Task: estimate the PET-OMat-S (machine-learned potential) result for Zn3PrBi2 (No. 164) (+3.6% (0001) biaxial strain).
Answer: V/N 24.9 Å^3/atom

Q: What does DFT (r2SCAN) give for Y4Ir7Pb6 (No. 229) (uniaxial ε_[001] = +1%, ε⊥ = 0)?
A: The average nearest-neighbour interatomic distance is 2.862 Å, the smallest first-neighbour distance of iridium is 2.773 Å and the first-shell Ir bond distance (max.) is 3.155 Å.

Task: estimate the PET-OMat-S (machine-learned potential) result for monoclinic barium bismuthate (No. 12) (-1.5% [001] uniaxial strain).
Answer: ΔE vs. the undeformed cell 1.777 meV per atom and uniaxial stress (tension positive) -2.187 GPa

Q: What does hybrid DFT (HSE06) give for ordered In0.4Ga0.6P (No. 8) (-2.4% [010] uniaxial strain) (remark: doubtful: the k-mesh, or the interpolation on it, may be too coarse)?
A: The calculated energy band gap is 1.98 eV.
Experimentally, In0.4Ga0.6P (alloy, F-43m) has an optical gap of 1.85 eV (continuous film 3-3.5 nm thick on GaP(111), made by In ion implantation and annealing, optical absorption edge extrapolation).

Task: estimate the r²SCAN+rVV10 result for Sc6SnTe4S (No. 12).
Answer: V/N 23.9 Å^3/atom

Q: What does DFT (r2SCAN) give for Zr6CrSb2 (No. 189) (-1% [1-100] uniaxial strain)?
A: The mean lateral strain ε_lat is 0.432 %.

Task: estimate the DFT (r2SCAN) result for WNi2 (No. 139) (lattice fixed to that of NbNi2).
Answer: N(E) within ~0.2 eV of EF 0.594 states/eV per atom, ⟨vF⟩ 1.701 10⁵ m/s, C11 216.9 GPa, C12 226.8 GPa, C13 138.3 GPa and C33 401.4 GPa

Q: What does DFT (PBEsol) give for Co2Si3Ge (Pn-3m)?
A: The E_form is -0.46 eV atom⁻¹.